Calculated properties

Q: What does PET-OMat-S (machine-learned potential) give for BSiAsN4 (R3, No. 146) (remark: without LO-TO splitting)?
A: The highest zone-center phonon frequency is 1251 cm-1.

Task: estimate the SevenNet-l3i5 (machine-learned potential) result for Zn3CdS4 (Amm2, No. 38) (remark: without LO-TO splitting).
Answer: highest zone-center phonon frequency 315 cm-1

Task: estimate the DFT (PBEsol) result for Cs3H2I (P-3m1, No. 164).
Answer: mean electronic relative permittivity 3.159, long-wavelength refractive index (mean over directions) 1.778 and birefringence (extraordinary less ordinary index) 0.017

Task: estimate the DFT (PBEsol) result for LiScAuGa (F-43m, No. 216).
Answer: bulk modulus 100 GPa

Q: What does DFT (PBEsol) give for Ba2HfSe4 (I4/mmm, No. 139) (+1% isotropic strain within the (001) plane)?
A: The energy relative to the unstrained cell is 1.920 meV/atom and the mean in-plane stress, positive in tension is 1.133 GPa.

Task: estimate the MACE-MPA-0 (machine-learned potential) result for β-BaHfP2O8.
Answer: formation energy -3.06 eV/atom

Q: What does DFT-LDA give for perovskite LiNiH3?
A: The calculated band gap is 0.00 eV.

Q: What does r²SCAN+D3(BJ)-ATM give for FrInSe2 (R-3m, No. 166)?
A: The calculated smallest direct gap is 1.498 eV.